First-principles data

Calculations on a 2D sheet of monoclinic indium monoselenide (1 layer) with PBE+D3 yield an ionization energy of 5.5 eV.
With HSE06@PBE, we obtain for a 2D sheet of MoSeTe [#164] (1 layer) (remark: doubtful) an ionization energy of 5.6 eV.
With PBE, we obtain for the (11-20) face of InBNP [#156] (8.4 Å film) an ionization energy of 4.8 eV.
Calculations on the (0 0 1) face of stishovite (silica) [#136] (5.4 Å film) with RPBE yield an ionization energy of 7.8 eV. Measurements on SiO2 (amorphous) find an ionisation energy of 9.4 eV.